1. pristine In0.5Ga0.5As(110), surface Ga atom (bonded to 3 As, and to S of the adsorbate; 0.6 Å below the adsorbate-free surface's top heavy atom) beside intact adsorbed H2S, 0.69 nm⁻² coverage: HSE06 ΔSCF on r²SCAN+rVV10 geometries (remark: its lab check passed, but had no case like this; the alloy is an ordered stand-in; its calibration, in a metal, may not carry over) BE(Ga 2p3/2) relative to E_vac of the surface prior to adsorption (single-line experimental calibration) 1121.91 eV
2. pristine GaN(10-10), surface Ga atom (bonded to 4 N, and to Al of the adsorbate; 1.1 Å below the adsorbate-free surface's top heavy atom) beside reacted AlEt3 (split into C2H5Al (on Ga and N) and 2 × C2H5 (on Ga)), 1.01 nm⁻² coverage: PBEsol ΔSCF on r²SCAN+rVV10 geometries (remark: its lab check passed, but had no case like this; its calibration, in a metal, may not carry over; other products may be lower) BE(Ga 2p3/2) relative to E_vac of the surface prior to adsorption (single-line experimental calibration) 1121.68 eV